DFT results

Task: estimate the r²SCAN-D4//ωB97X-D3(BJ) result for an intermediate species in the vapor-phase oxidative addition Mo(CH2CHCHCH2)2 + H2 → MoH2(CH2CHCHCH2)2 (triplet, with both the old and the new bonds) (remark: not checked against measurements).
Answer: enthalpy relative to the separated reactants at 298 K -2.2 kJ mol⁻¹

Task: estimate the transition-state theory on r²SCAN+rVV10 result for the etch step (*Si)3Si• + PF5(g) → (*Si)3SiF + PF4(g) (the dangling bond taking F from PF5) on Si(111), with one F on each top Si atom (1.15 nm² cell) (remark: this method missed its lab check on barriers; semilocal DFT tends to lower or remove radicals' barriers).
Answer: log10 k (k in s⁻¹) at 25 °C, starting from the adsorbed state -1.4, log10 k (k in s⁻¹) at 250 °C, starting from the adsorbed state 4.4 and log10 k (k in s⁻¹) at 600 °C, starting from the adsorbed state 7.5

Q: What does HSE06 give for a Ga vacancy near the interface of HfO2 on GaN(0001) (1.6 Å into the GaN from interface 2, the N face, (000-1), of GaN against HfO2, at a site bonded to 4 N) (remark: one site in one model; includes a wider rearrangement of the stack; not converged with the cell's size; this method missed its lab check)?
A: The vertical transition level relative to the valence band maximum of GaN, q = 0 → -1 is 3.61 eV, the lattice relaxation energy following the vertical 0 → -1 transition is 1.25 eV, the vertical transition level relative to the valence band maximum of GaN, q = -1 → 0 is 1.00 eV, the lattice relaxation energy following the vertical -1 → 0 transition is 1.36 eV and the ΔQ (0/-1) is 6.8 amu^½ Å.

Task: estimate the r²SCAN result for the In–Cu complex (In_Hf–Cu_i) in monoclinic hafnium oxide (in its lowest form at each charge) (remark: not checked against measurements).
Answer: relaxation volume ΔV_rel of the +2 charge state, Fermi energy at the valence band edge 9.4 Å³, relaxation volume in charge state +2 with the Fermi level at the conduction band minimum 11.1 Å³, strain derivative of the defect formation energy, dE_f/dε, for biaxial tension in the (001) plane, q = +2, E_F at the VBM -166 meV/% and dE^f/dε under [100] uniaxial tension, charge state +2, E_F = E_V -67 meV/%

Task: estimate the HISS result for a P atom occupying an Al lattice site in wurtzite aluminum nitride (P6_3mc) (net spin 0 μB at charge 0 and 1 μB at charge -1) (remark: one charge is never the lowest (negative U); such values missed their lab check).
Answer: Franck–Condon relaxation energy in charge state 0 after a vertical transition from charge state -1 2.22 eV, Huang–Rhys factor in charge state 0, starting from the geometry of charge state -1 32, ħω_eff, charge state q = 0, along the 0/-1 configuration coordinate 66 meV, Franck–Condon relaxation energy in charge state -1 after a vertical transition from charge state 0 1.72 eV, Huang–Rhys factor in charge state -1, starting from the geometry of charge state 0 41 and ħω_eff, charge state q = -1, along the 0/-1 configuration coordinate 38 meV

Q: What does HSE06 give for the N–Si complex (N_O–Si_Zr) in monoclinic zirconia (charge 0, spin 1/2, on the O site with 4 Zr at a mean 2.21 Å, about C1 symmetry, nucleus: O with 3 Zr at 2.05 to 2.15 Å, 3.24 Å from the atom with the most spin) (remark: this charge is never the stable one)?
A: The ¹⁷O Fermi contact term is -2.10 MHz, the ¹⁷O anisotropic HFCC A_aniso (A∥ = A_iso + 2A_aniso) is -1.81 MHz, the ¹⁷O nuclear quadrupole coupling e²Qq/h is -0.68 MHz, the asymmetry parameter of the electric-field-gradient (EFG) tensor is 0.44, the net unpaired spin inside the atomic Voronoi polyhedron is 0.011 electrons and the p contribution to the site's PAW-sphere spin magnetisation is 0.008 electrons.

Q: What does r²SCAN molecular dynamics give for the recoil ejection of AlCl2 from the surface of initially adsorbate-free Al(111) slab with Cl added at an areal density of 10.9 nm⁻² (kick along the outward normal to the group AlCl2 as a whole, which has 2 Al-Cl bonds to the surface and whose Al lies 1.96 Å below the highest atom, 0.83 nm² cell at 0 K, one trajectory after a recoil of 3.154 eV, the departing fragment being the kicked atoms with any ligands that hung on them, less any that have broken away)?
A: The restoring force on the departing fragment at 666.4 fs is -0.29 eV/Å.

Task: estimate the r²SCAN+rVV10//rev-vdW-DF2 result for Ni(CH2CHCH2)Cp adsorbed on Ni-terminated δ-Ni2Si(100) (axes b < a < c) precovered with 7.6 H per nm² (1.05 nm² cell) (remark: the same calculation in rev-vdW-DF2 missed its lab check on clean surfaces).
Answer: formation energy against Ni(CH2CHCH2)Cp(g) -2.26 eV

Task: estimate the LAK on r²SCAN geometries result for F-43m GaSb with [C_Sb] = 1.1×10²¹ cm⁻³ (6.25% of Sb sites) (periodic array of neutral dopants, at the undoped r2SCAN+rVV10 lattice, no spin-orbit coupling) (remark: not checked against measurements).
Answer: L-valley energy relative to the conduction band minimum in the undoped host 0.132 eV, doping-induced shift of the L valley relative to the conduction band edge 0.377 eV, undoped-host conduction valley offset from the CBM at 0.81 along Γ→X 0.467 eV and energy shift upon doping of the conduction valley at 0.81 of the Γ–X distance, measured from the band edge 0.446 eV

Task: estimate the transition-state theory with Eckart tunneling on PBE0-D3(BJ)//ωB97X-D3(BJ) result for the gas-phase ligand exchange GaH2(CH3) + AlH3 → GaH3 + AlH2(CH3) (remark: not checked against measurements; overstated, as the saddle lies below the reactants; the pair may be trapped as a complex).
Answer: log10 rate constant (cm3 molecule-1 s-1, 100 °C, high-P limit) -9.3, log10 rate constant (cm3 molecule-1 s-1, 200 °C, high-P limit) -9.3, log10 rate constant (cm3 molecule-1 s-1, 300 °C, high-P limit) -9.5 and log10 rate constant (cm3 molecule-1 s-1, 400 °C, high-P limit) -9.9

Q: What does HSE06//r²SCAN+rVV10 give for the reaction NH2(surface) + 1/2 F2(g) → F(surface) + 1/2 N2(g) + H2(g) on restructured low-cristobalite SiO2(101) carrying NH2, after exchanging 1.2 NH2 nm⁻² for F (1.63 nm² cell) (remark: not checked against measurements; the surface is metastable, as it has a lower form)?
A: The mean reaction energy between zero coverage and this coverage is -2.67 eV.

Task: estimate the r²SCAN with semicore states result for an O atom (bonded to 2 In and 2 Zn at 1.91 to 2.22 Å) in indium zinc oxide (amorphous, 5 In per 1 Zn) (defect-free, quenched sample 6) (remark: such values missed their lab check; a learned potential made the glass).
Answer: ¹⁷O NMR quadrupolar coupling parameter C_Q -2.27 MHz

Task: estimate the harmonic transition-state theory on RPBE//rev-vdW-DF2 result for *BH2Cl → *BHCl + *H over Mo(111) (remark: the barrier may be far too high, as the path may not begin at the reactant's lowest pose; a reactant or product has no intact minimum).
Answer: decadic logarithm of the forward rate coefficient in s⁻¹ at 200 °C 8.9, decadic logarithm of the forward rate coefficient in s⁻¹ at 300 °C 9.6 and decadic logarithm of the forward rate coefficient in s⁻¹ at 400 °C 10.2

Q: What does rev-vdW-DF2 give for the reaction Si3H8* → SiH3SiH2* + SiH3* on Co/Si-terminated CoSi(100) precovered with 3.2 Me-amd per nm² (1.56 nm² cell, Me-amd: N,N'-dimethylacetamidinate) (remark: this method missed its lab check on clean surfaces' barriers; the layer has a lower arrangement that the search missed; the barrier may be far too high, as the path may not begin at the reactant's lowest pose; the barrier may be too low, as DFT didn't follow the whole path)?
A: The reverse barrier height, E_b,rev, from products at infinite separation on the surface is 2.40 eV and the E_a,app (from the gas-phase reactant) is 0.93 eV.

Q: What does ωB97M-V//r²SCAN+rVV10 give for SiMe3Cl adsorbed on hydroxylated tetragonal SrTiO3(001), SrO-ended, with 3.3 OH that bridge two Sr and 3.3 lattice OH per nm² (coverage 0.83 per nm², reacted: split into SiC3H9 (on O) and Cl (on Sr), 1 Si-Cl bond opened) (remark: not checked against measurements; the real surface's reconstruction is left out; the surface is metastable, as it has a lower form; other products may be lower)?
A: The adsorption energy of the reacted state relative to the gas-phase molecule (negative if exothermic) is -2.43 eV.

Task: estimate the PBEsol on HSE06 geometries result for the Mg–W complex (Mg_Hf–W_Hf) in ordered Hf0.5Zr0.5O2 (Pc) (polar orthorhombic phase, Hf and Zr in alternate (001) planes, charge -1, spin 1/2, about C1 symmetry, nucleus: W with 7 O at 1.92 to 2.27 Å, part of the defect and with the most spin) (remark: transition-metal guests' couplings missed their lab check; much of the isotropic part may be the PAW potential's error; the PAW potential made test molecules' isotropic parts too large; the orbital term is left out, and may be large; the isotropic part lacks core polarization).
Answer: tungsten-183 isotropic HFCC -112 MHz